Computed values

Within r2SCAN + spin-orbit coupling, RhPBr₂ (space group P3m1) is found to have a valence spin splitting of 0.00 meV and a conduction spin splitting of 61 meV. CsReBrCl₃ (space group Ama2) was studied in r2SCAN + spin-orbit coupling, where its valence spin splitting equals 5 meV, its valence spin splitting coefficient α equals 0.05 eV Å and its conduction spin splitting equals 0.00 meV. Within r2SCAN + spin-orbit coupling, Si₅H₈Cl₄ (space group I-4) is found to have a valence spin splitting of 0.00 meV and a conduction spin splitting of 0.00 meV. Within r2SCAN + spin-orbit coupling, zinc sulfate (space group I-4) is found to have a valence spin splitting of 0.00 meV and a conduction spin splitting of 0.00 meV. Within r2SCAN + spin-orbit coupling, LiHgCl₃ (space group Cmc2₁) is found to have a valence spin splitting of 6 meV, a valence spin splitting coefficient α of 0.06 eV Å and a conduction spin splitting of 0.00 meV. Within r2SCAN + spin-orbit coupling, Ba₅Zn₂(BO₃)₄F₂ (space group C2/c) is found to have a valence spin splitting of 0.00 meV, a valence spin splitting coefficient α of 0.00 eV Å, a conduction spin splitting of 0.00 meV and a conduction spin splitting coefficient α of 0.00 eV Å. CsTl2LaCl6 (space group R3) was studied in r2SCAN + spin-orbit coupling, where its valence spin splitting equals 0.00 meV, its valence spin splitting coefficient α equals 0.05 eV Å, its conduction spin splitting equals 130 meV and its conduction spin splitting coefficient α equals 0.53 eV Å. Within r2SCAN + spin-orbit coupling, Sr6CdHf(BO3)6 (space group R-3) is found to have a valence spin splitting of 0.00 meV, a valence spin splitting coefficient α of 0.00 eV Å, a conduction spin splitting of 0.00 meV and a conduction spin splitting coefficient α of 0.00 eV Å.